crystal & symmetry & case & method & remark & result & measured \\
\hline
Ga3Al3NP5 & Cm & - & HSE06@PBE & - & calculated widest band gap in the vicinity of the Fermi level 0.747 eV; calculated gap between the highest occupied and lowest unoccupied levels 0.747 eV & - \\
CoNiSi4 & C2/m & (001) surface, 12.9 Å film & r²SCAN & doubtful: it includes the strain energy of another functional's geometry & surface energy 1.99 J m-2 & - \\
Cs5KZnSe4 & Cc & - & PET-OMat-S (machine-learned potential) & - & V/N 41.0 Å^3/atom & - \\
Sn3S5Se & R3 & free-standing 2D crystal, 2-layer-thick film & GGA-PBE & doubtful & conduction band minimum below the vacuum level 5.34 eV & - \\
MgO & - & thin (10-10)-oriented layer, ≈14 Å thick, Mg → Cd substitution at the outermost Mg sites & PBE+D3(BJ) & - & calculated min. direct gap 1.531 eV & - \\
TaP & I4_1md & - & r²SCAN & - & a-axis lattice constant 3.324 Å; c 11.40 Å; mass density 11.17 g/cm^3; average nearest-neighbor distance 2.526 Å; average distance between Ta and its 6 nearest neighbours 2.532 Å & a = 3.319, c = 11.341 Å (NbAs type), density = 11.143 g/cm³ (X-ray) \\
In2Ga2AlP5(010) & Cm & 7.9 Å thick & HSE06@PBE & - & calculated min. direct gap 2.297 eV & - \\
chalcopyrite BeSiN2(110) & - & 5.8 Å thick & SevenNet-0 (machine-learned potential) & - & surface energy 2.19 J m-2 & - \\